First-principles data

hybrid DFT (HSE06) run on TiMnSb in P4/nmm finished: calculated band gap = 0.00 eV
r²SCAN+rVV10+SOC run on LaGaAl3 in I4mm, (100) surface, 10.6 Å film finished: calculated band gap = 0.00 eV
DFT (r2SCAN) run on K2PdNiH6 (11-20) surface in P-3m1, 5.6 Å film finished: calculated band gap = 0.49 eV
optB88-vdW run on Ag4TeSe5 (110) surface in I4/m, 18.5 Å film finished: calculated band gap = 0.00 eV
DFT (r2SCAN) run on MoSn2O6 (001) surface in P42/mnm, 19.4 Å film finished: calculated band gap = 0.00 eV
HISS run on MgY5Sc4 (110) surface in P4/mmm, 9.7 Å film finished: calculated band gap = 0.00 eV
HSE03 run on PtNi2Cu3 in Cm finished: calculated band gap = 0.00 eV
hybrid DFT (HSE06) run on RaCaScSbO6 in F-43m finished: calculated band gap = 5.39 eV
HSE06+D3(BJ) run on AsSeCl in P3m1, two-dimensional crystal, 1 layer finished: calculated band gap = 2.17 eV
HISS+SOC run on SrNi2In2, (001) slab, about 10 Å thick (on the ordered crystal's own axes) finished: calculated band gap = 0.00 eV
hybrid DFT (HSE06) run on Rh2Ni3, (0001) slab, about 10 Å thick ({111} on the underlying cubic axes) finished: calculated band gap = 0.00 eV
DFT-PBEsol run on Mg8Pt2Ni (110) surface in C2/m, 8.5 Å film finished: calculated band gap = 0.00 eV
hybrid DFT (HSE06) run on TiCr3Te8 in R-3m, two-dimensional crystal, 1 layer finished: calculated band gap = 0.00 eV
hybrid DFT (HSE06) run on ZrTi2V2N5 (110) surface in I4/mmm, 8.5 Å film finished: calculated band gap = 0.00 eV
PBEsol+DMFT run on Ti3Ru in Fm-3m finished: calculated band gap = 0.00 eV
r²SCAN+rVV10 run on ZrVTe4 in P2/m, two-dimensional crystal, 2 layers finished: calculated band gap = 0.00 eV